| crystal | symmetry | theory | remark | computed band gap [eV] |
|---|---|---|---|---|
| AlGdSiO | R-3m, No. 166 | HSE06 | - | 0.3 |
| Ti7GeO16 | Pmmm, No. 47 | HSE06 | - | 3.2 |
| BiLaBaTe | P4/mmm, No. 123 | r²SCAN | without spin-orbit coupling | 0.3 |
| InAl3As4 | Pmn21 | r2SCAN+rVV10 | - | 1.7 |